α-Al2O3, substitutional Si impurity at the Al site adjacent to the Al vacancy, charge 0, spin 1, about C1 symmetry, nucleus: Al with 6 O at 1.80 to 2.07 Å, 1.94 Å from the atom with the most spin, mean of 2 alike | DD-PBE0 on HSE06 geometries | ²⁷Al nuclear quadrupole coupling constant (NQCC) 2.52 MHz | spin density integrated over the atom's Voronoi cell -0.006 electrons
wurtzite AlN (space group P63mc), P on Al's site, charge -1, spin 1/2, about Cs symmetry, nucleus: Al with 4 N at 1.87 to 1.94 Å, 3.09 Å from the atom with the most spin, mean of 2 alike | r2SCAN on HSE06 geometries (remark: this charge is never the stable one) | ²⁷Al nuclear quadrupole coupling constant (NQCC) 3.73 MHz | spin density integrated over the atom's Voronoi cell 0.006 electrons
diamond cubic Si (space group Fd-3m, #227), substitutional Al adjacent to substitutional Pt, charge 0, spin 1/2, about C1 symmetry, nucleus: Al with 3 Si at 2.43 to 2.45 Å and 1 Pt at 2.44 Å, part of the defect, 3.86 Å from the atom with the most spin | HSE06 | ²⁷Al nuclear quadrupole coupling constant (NQCC) 10.1 MHz | η 0.14 | spin density integrated over the atom's Voronoi cell 0.020 electrons | atomic s spin population ρs (PAW sphere) -0.002 electrons | spin-up minus spin-down p occupation in the atom's PAW sphere 0.001 electrons | d-projected spin magnetization within the atom's PAW sphere 0.004 electrons